DFT results

When Zn-substituted perovskite BaTiO3 (1 Zn on Ba sites per 8 formula units) (stress-free, space group P4mm, pseudocubic axes a ≤ b ≤ c) is calculated with PBEsol (remark: the same calculation in r2SCAN+rVV10 missed its lab check; the cell is polar, so this may be a frozen ferroelectric's response), the soft-mode wavenumber along a is 82 cm⁻¹, the frequency of the b-polarised soft phonon is 82 cm⁻¹, the wavenumber of the soft transverse optical phonon polarised along c is 161 cm⁻¹, the soft-mode fraction of the ionic dielectric constant along a is 0.38, the fractional soft-mode contribution to ε_ion along b is 0.38 and the soft-mode fraction of the ionic dielectric constant along c is 0.41.
We ran r²SCAN ΔSCF on r²SCAN+rVV10 geometries on an O atom (bonded to O and In of the surface) of adsorbed atomic O on clean bixbyite In2O3(111) surface (coverage 0.56 per nm²) (remark: not checked against measurements; a bond of the surface opens) and found that its O 1s XPS peak shift in binding energy, referenced to O with 2 bonded H neighbours in H2O vapour is -4.22 eV, its initial-state component of the O 1s binding energy shift with respect to O coordinated by 2 H atoms in gaseous H2O is -0.09 eV and its final-state term of ΔBE(O 1s) vs. gas-phase H2O (reference O bonded to 2 H) is -4.13 eV.
When the Ge–Ge complex (Ge_La–Ge_La) in A-type lanthanum sesquioxide (charge -1, spin 1/2, about C1 symmetry, nucleus: La with 7 O at 2.30 to 2.93 Å, 3.82 Å from the atom with the most spin) is calculated with PBEsol on HSE06 geometries (remark: this charge is never the stable one; the isotropic part lacks core polarization), the A_iso(¹³⁹La) is 38.6 MHz and the anisotropic HF constant b of ¹³⁹La (defined by A∥ = a + 2b) is 2.86 MHz.
When an O atom (bonded to 4 In; 3.92 Å from the defect) at an O vacancy with one H 3.7 Å away (charge -1; as H on metal; the missing O was bonded to 4 In; the metals nearest to the vacant site are Ga at 1.7 Å, In at 1.7 Å, In at 1.8 Å, In at 3.2 Å and Zn at 3.6 Å) in amorphous oxide with a metal composition of In:Ga:Zn = 4:1:1 is calculated with r²SCAN (remark: such values missed their lab check; a learned potential made the glass; it may ionize in a larger cell; metals trap two of the electrons, and in HSE06 such forms are almost never as stable as charge +1), the ¹⁷O quadrupole coupling C_Q (eQV_zz/h) is -2.48 MHz and the asymmetry ηQ of the quadrupole coupling tensor is 0.50.
We ran transition-state theory with Eckart tunneling on ωB97M-V//ωB97X-D3(BJ) on the gas-phase protolysis Rh(C2H4)2Cp + PH3 → Rh(C2H4)2(PH2) + CpH (remark: this method missed its lab check on rates) and found that its log₁₀[k∞(100 °C)/(cm³ molec⁻¹ s⁻¹)] is -34.5, its log₁₀[k∞(200 °C)/(cm³ molec⁻¹ s⁻¹)] is -30.2, its log₁₀[k∞(300 °C)/(cm³ molec⁻¹ s⁻¹)] is -27.3 and its log₁₀[k∞(400 °C)/(cm³ molec⁻¹ s⁻¹)] is -25.2.
When an isolated slab with 4 metal-atom layers built from bulk non-polar Pbcn Hf0.5Zr0.5O2 in the (110) orientation (indexed on a 5.0 × 5.7 × 5.2 Å cell, Hf and Zr in alternate planes, with 3 H2O taken up on each face per 39 Å² cell) is calculated with LDA on r²SCAN+rVV10 geometries (remark: the same calculation in r2SCAN+rVV10 missed its lab check; it may have no barrier to the lower form; only metastable), the surface energy σ (mean of both faces, relative to the crystal and free H2O at 0 K) is -0.61 J m-2 and the average adsorption energy E_ads per H2O molecule, referenced to the clean slab (negative if favourable) is -1.777 eV.
When an O vacancy with added 2 F near the interface of orthorhombic HfO2(100) on amorphous SiO2 (0.3 Å into the orthorhombic HfO2 from interface 1) is calculated with r²SCAN (remark: one site in one model; a metastable level in HSE06; involves a charge at which the stack's own anions bond to each other; the same calculation in HSE06 missed its lab check), the Fermi energy, from the orthorhombic HfO2 VBM, at which charge states +2 and +1 are equally stable is 0.73 eV.
We ran PBEsol ΔSCF on r²SCAN+rVV10 geometries on a Mo atom (in C8H19MoN2S; bonded to 2 N and S, and to O of the surface) of the adsorbed product of the step O-Mo(NtBu)2(NMe2)* + H2S → O-Mo(NtBu)2(SH)* + HNMe2 (earlier: Mo(NtBu)2(NMe2)2 binds at O-H and loses NMe2 as HNMe2) on hydroxylated α-cristobalite SiO2(101) (single silanols, 4.9 OH/nm²) (coverage 0.61 per nm²) (remark: not checked against measurements; the product may have lower forms; less sure for a transition metal in a compound) and found that its core-level Mo 3d5/2 binding-energy shift (relative to Mo bonded to 4 N in gaseous Mo(NtBu)2(NMe2)2) is 1.04 eV.